Simulation summary

Within PBEsol+D3(BJ)-ATM+SOC, an isolated sheet of USb2O6 (C2/m) (2 layers) is found to have an ionization potential of 5.98 eV.
Within r²SCAN, a neutral Zr monovacancy in MgZr2Pd9 (P4/mmm) (24-atom cell, from the pure elements) is found to have a defect formation energy of 5.20 eV.